{"compound": "L12 Cu3Pt", "method": "PBEsol", "remark": "doubtful", "DOS near E_F (about ±0.2 eV) [states/eV per atom]": 0.499}
{"compound": "AuGaSrZn2", "space_group": "I4mm", "method": "LDA", "DOS near E_F (about ±0.4 eV) [states/eV per atom]": 0.469}
{"compound": "Cu7BiO12", "space_group": "Im-3", "system": "neutral Cu vacancy (4-fold site), 40-atom cell, from the pure elements", "method": "LDA", "remark": "doubtful: it includes the strain energy of another functional's geometry", "formation energy E_f [eV]": 5.00}
{"compound": "cubic AlSb", "system": "W at the Al position (W(Al)), 1-in-27 replacement", "method": "PBEsol", "remark": "doubtful", "substitutional energy [eV]": 4.23}